Computed values

ZnCoTi2(110) surface (P4/mmm), 8.5 Å thick layer; SOGGA (remark: doubtful: it includes the strain energy of another functional's geometry); surface formation energy: 2.10 J m⁻²
CuCo8(001) surface (I4/mmm), 7.0 Å thick layer; HSE (remark: doubtful: it includes the strain energy of another functional's geometry); surface formation energy: 1.60 J m⁻²
ordered CdSn0.5Si0.5As2(100) surface (I-4), 9.0 Å thick layer; GGA-PBEsol; surface formation energy: 0.68 J m⁻²
Pd4ZrCa3(110) surface (P4/mmm), 9.6 Å thick layer; HISS (remark: doubtful: it includes the strain energy of another functional's geometry); surface formation energy: 0.83 J m⁻²